## AuTi4AsO2 (P-6m2, no. 187)
HSE results
average DOS within approximately ±0.2 eV of the Fermi level: 0.319 states/eV per atom

## Ru3Nb (P63/mmc, no. 194)
r²SCAN results
V/N: 14.5 Å³ per atom

## YAuTe2 (R3m, no. 160)
vdW-DF2 results
calculated band gap Eg: 0.00 eV

## CoAuSr2Si2 (P-4m2, no. 115)
PBEsol+SOC results
remark: not the ground state
net magnetic moment μ: 0.19 Bohr magnetons per atom

## W2Mo (Cmmm)
PET-OMat-S (machine-learned potential) results
V/N: 16.0 Å³ per atom

## AuNi2Zn (I-4m2), on the lattice of AuCu2Zn
r2SCAN+rVV10 results
average DOS within approximately ±0.2 eV of the Fermi level: 1.134 states/eV per atom
average vF: 2.340 10⁵ m/s
spin polarisation near the Fermi level: -69.43 %
highest spin moment of any atom: 0.496 μB

## Al3Ta (P4/mmm, no. 123)
r²SCAN results
average DOS within approximately ±0.2 eV of the Fermi level: 0.374 states/eV per atom
average vF: 6.514 10⁵ m/s
modulus of rigidity (Hill average): 49.37 GPa
polycrystalline Young's modulus (Hill): 130.2 GPa
C11: 277.9 GPa
C12: 59.50 GPa

## In3Ga2As4Bi (R3m, no. 160)
GGA-PBEsol results
formation enthalpy: -0.12 eV/atom

## SnTi2 (I4/mmm, no. 139)
PBEsol+DMFT results
maximum long-time d-shell magnetic moment in the paramagnetic phase: 0.195 μB
largest equal-time local magnetic moment of any d shell: 1.682 μB
QP mass enhancement: 1.225

## KGaTe2 (I4/mcm)
GGA-PBEsol results
remark: without LO-TO splitting
highest phonon wavenumber at q = 0 (without LO–TO splitting): 223 cm^-1

## IrCrTa2 (P4/mmm, no. 123), biaxially strained by -3.6% in the (001) plane
r²SCAN results
remark: without LO-TO splitting
highest phonon wavenumber at q = 0 (without LO–TO splitting): 286 cm^-1

## AuPd2Hf (I4/mmm, no. 139)
PET-OMat-S (machine-learned potential) results
remark: without LO-TO splitting
highest phonon wavenumber at q = 0 (without LO–TO splitting): 171 cm^-1

## Si4SnGe3 (P1)
HSEsol results
ω_max(Γ) of the simulation cell: 504.1 cm^-1
mixing enthalpy with respect to C2/c SiGe and C2/c SiSn: 16.37 meV atom⁻¹

## Hg3S2Se (Cmc21, no. 36)
HSEsol results
calculated band gap Eg: 0.17 eV

## SnSi3 (R-3m, no. 166)
HSE results
calculated Eg^dir: 0.922 eV

## Lu2CdSiO6 (R-3, no. 148)
HSE results
remark: without LO-TO splitting
highest phonon wavenumber at q = 0 (without LO–TO splitting): 744 cm^-1